| compound | symmetry | system | method | result |
|---|---|---|---|---|
| YCuTe2 | P3m1 | temperature: 900, bands: hse06, doping: 19 | r2SCAN's bands fitted to HSE06's (without spin-orbit coupling) | HSE06 band gap of the band structure used (negative for band overlap) 1.30 eV |
| Cs₃YBiSb | Pbcm | - | hybrid DFT (HSE06) | calculated min. direct gap 1.08 eV; calculated band gap including spin-orbit coupling 0.91 eV |